When monoclinic HfSe2S (P21/m) is calculated with r²SCAN, the ΔEf is -1.25 eV atom⁻¹.
We ran r²SCAN on orthorhombic NiScSi3 (Cmmm) and found that its ΔEf is -0.64 eV atom⁻¹.
We ran vdW-DF-cx on trigonal GeSb4Se7 (P-3m1) and found that its ΔEf is -0.26 eV atom⁻¹.
We ran rev-vdW-DF2 on rhombohedral Bi2SrSe4 (R-3m) and found that its ΔEf is -0.86 eV atom⁻¹.
When hexagonal Nb4NiS8 (P63/mmc) is calculated with r2SCAN+rVV10, the ΔEf is -1.23 eV atom⁻¹.
We ran r²SCAN on orthorhombic NbCa2O4 (Pbam) and found that its ΔEf is -3.08 eV atom⁻¹.
When orthorhombic Al3MnTa2 (Cmcm) is calculated with r²SCAN, the ΔEf is -0.37 eV atom⁻¹.
When monoclinic Sc5S7 (C2/m) is calculated with r²SCAN, the ΔEf is -2.16 eV atom⁻¹.
When tetragonal SnCd2SiP4 (I-4) is calculated with r2SCAN+rVV10, the ΔEf is -0.22 eV atom⁻¹.
We ran r²SCAN on Th4PS3 (Pm-3m) and found that its ΔEf is -1.98 eV atom⁻¹.
When trigonal Ba6N3Br2Cl (P-3m1) is calculated with r2SCAN+rVV10, the ΔEf is -1.55 eV atom⁻¹.
We ran r2SCAN+rVV10 on hexagonal PtMgCe (P-62m) and found that its ΔEf is -0.86 eV atom⁻¹.
When MnFeGe (P-3m1) is calculated with r²SCAN, the ΔEf is -0.06 eV atom⁻¹.
When trigonal VAl2F9 (P-3m1) is calculated with r2SCAN+U, the ΔEf is -3.63 eV atom⁻¹.
We ran r²SCAN on YFeO3 (R-3c) and found that its ΔEf is -2.74 eV atom⁻¹.
We ran r²SCAN on tetragonal SnZn2Hf (P4/mmm) and found that its ΔEf is -0.22 eV atom⁻¹.